Q: What does r²SCAN give for Mg2CdSnS4 (space group R3m)?
A: The formation energy is -1.10 eV/atom.

Q: What does HSE give for Si (space group C2/m) (+1.5% biaxial strain in the (001) plane)?
A: The calculated smallest direct gap is 0.936 eV.
Experimentally, unstrained Si (Fd-3m) has a smallest direct gap of 3.4 eV (298 K, at Γ).

Q: What does PET-MAD-S 1.6 (machine-learned potential) give for Ca2RhZn3 (space group R-3m)?
A: The elastic constant C44 is 32.05 GPa, the Poisson's ratio (Hill average) is 0.342, the longitudinal speed of sound in a polycrystal is 4.272 km/s, the transverse speed of sound in a polycrystal is 2.094 km/s and the elastic Debye temperature is 264.7 K.

Task: estimate the PET-OMAD-S (machine-learned potential) result for Zn3Cu (space group Pmmm).
Answer: lowest optical phonon at the zone centre (negative if imaginary) 103.1 cm⁻¹

Q: What does WC give for ZrNb2Al (space group P4/mmm) (remark: doubtful)?
A: The mean Fermi velocity is 3.384 10⁵ m/s.

Q: What does GGA-PBEsol give for InGaZnO4 (space group R3m) (ε_[11-20] = -4.5%, uniaxial) (remark: doubtful)?
A: The mean electronic relative permittivity is 4.607 and the long-wavelength refractive index (mean over directions) is 2.147.
As measured, unstrained InGaZnO4 (phase not stated) has an electronic permittivity of 3.6.

Task: estimate the GW (G0W0@PBEsol) result for Li6OTe2 (space group P-3m1).
Answer: calculated smallest direct gap 2.564 eV

Task: estimate the vdW-DF-cx result for F (space group R-3m) (at 2 GPa).
Answer: volume 13.3 Å³/atom

Q: What does r²SCAN give for MgPtIn (space group I4mm)?
A: The formation energy is -0.59 eV/atom.

Task: estimate the r²SCAN result for Sn3Ge3Se3STe2 (space group Cm).
Answer: volume 27.3 Å³/atom

Task: estimate the r²SCAN result for TiTaRuAl3 (space group Amm2).
Answer: volume 15.3 Å³/atom

Task: estimate the GGA-PBEsol result for GaAlNP (space group P3m1) (at 1.5 GPa).
Answer: volume 15.2 Å³/atom

Q: What does PET-MAD-S 1.6 (machine-learned potential) give for Na4AuCl3 (space group Pm-3m)?
A: The volume is 23.2 Å³/atom.

Q: What does DFT-LDA give for Zr2TiAu (space group P4/mmm)?
A: The density of states within about 0.2 eV of the Fermi level is 0.818 states/eV per atom and the mean Fermi velocity is 2.692 10⁵ m/s.

Task: estimate the r²SCAN result for TiTa2Mo (space group F-43m).
Answer: electron-phonon coupling constant λ 1.391 and electrons' mean free path at 300 K 1.794 nm

Q: What does PBEsol+D3(BJ) give for ordered Mg0.5Zn0.5Se (space group R3m)?
A: The electron effective mass is 0.12 m_e.

Q: What does PET-OMAD-S (machine-learned potential) give for ordered In0.8Ga0.2Sb (space group Imm2) ((001) in-plane biaxial strain of -1.2%)?
A: The lowest optical phonon at the zone centre (negative if imaginary) is 36.12 cm⁻¹.

Task: estimate the HSE result for CSi3 (space group Pmmn).
Answer: formation energy 0.16 eV/atom

Task: estimate the HSE12s+SOC result for LaNi2Sn (space group R-3m).
Answer: calculated band gap 0.00 eV

Q: What does WC give for CoPt3 (space group I4/mmm)?
A: The density of states within about 0.2 eV of the Fermi level is 1.317 states/eV per atom, the mean Fermi velocity is 3.093 10⁵ m/s, the spin polarisation near the Fermi level is -21.02 % and the largest spin moment on one atom is 1.947 μB.
In the lab, CoPt3 (L1_2 ordered, Pm-3m) shows an ordered moment of 1.64 μB (for Co, bulk, chemically ordered, polarized neutron scattering).

Task: estimate the PET-OMAD-S (machine-learned potential) result for MgCu4Sn (space group F-43m) ((001) in-plane biaxial strain of -1%).
Answer: energy relative to the unstrained cell 1.512 meV/atom and mean in-plane stress, positive in tension -1.736 GPa

Task: estimate the GGA-PBEsol result for Ca2Pd3Ge (space group R-3m).
Answer: resistivity at 300 K 12.6 μΩ cm

Q: What does r2SCAN+D3(BJ)-ATM give for CaAl2SiGeO8 (space group P3)?
A: The electron effective mass is 0.47 m_e.

Task: estimate the PET-MAD-S 1.6 (machine-learned potential) result for HfZr4MoN6 (space group P3m1) (remark: without LO-TO splitting).
Answer: highest zone-center phonon 640 cm-1

Task: estimate the GGA-PBEsol result for ZnAl4P4S (space group R3m).
Answer: elastic Debye temperature 487.8 K

Q: What does PET-OMat-S+D3(BJ) (machine-learned potential) give for skippenite (Bi2Se2Te) (+1.5% equibiaxial strain in (0001), other strain components zero)?
A: The lowest optical phonon at the zone centre (negative if imaginary) is 41.27 cm⁻¹.

Task: estimate the GGA-PBEsol result for VSb2 (space group I4/mcm) ((110) in-plane biaxial strain of -3%).
Answer: lowest optical phonon at the zone centre (negative if imaginary) 110.2 cm⁻¹

Q: What does PBEsol+D3 give for MgGa2Se4 (space group P-42m)?
A: The shear modulus (Hill average) is 20.22 GPa, the Young's modulus (Hill average) is 52.80 GPa, the elastic constant C11 is 66.40 GPa, the elastic constant C12 is 49.47 GPa and the elastic constant C13 is 32.22 GPa.

Task: estimate the RS-DDH result for MgZnS2 (space group P3m1) (+2% uniaxial strain along [1-100]).
Answer: calculated band gap 4.04 eV

Task: estimate the HSE result for Sc3VRu4 (space group P4/mmm).
Answer: formation energy -0.69 eV/atom

Task: estimate the HSE result for LiMgHgBi (space group F-43m).
Answer: volume 22.9 Å³/atom

Task: estimate the PBE0 result for HfTi2Ru3Al6 (space group Imm2) (remark: doubtful).
Answer: calculated band gap 1.39 eV